{"compound": "Hf2TiN3", "space_group": "P-3m1", "method": "GGA-PBE", "electronic density of states near the Fermi level (within about 0.2 eV) [states/eV per atom]": 0.339}
{"compound": "MgAl2CGe", "space_group": "P3m1", "system": "pressure: 6 GPa", "method": "r²SCAN", "electronic density of states near the Fermi level (within about 0.2 eV) [states/eV per atom]": 0.120}
{"compound": "hcp Hf", "system": "pressure: 4.5 GPa", "method": "GGA-PBE", "electronic density of states near the Fermi level (within about 0.2 eV) [states/eV per atom]": 0.779, "average vF [10⁵ m/s]": 3.631}
{"compound": "CuAl2-type Zr2Fe", "system": "uniaxial strain ∥ [100]: +1.5%, transverse dimensions constant", "method": "GGA-PBEsol", "electronic density of states near the Fermi level (within about 0.2 eV) [states/eV per atom]": 1.042, "strain energy [meV per atom]": 2.401, "σ_uniaxial (tensile > 0) [GPa]": 2.683}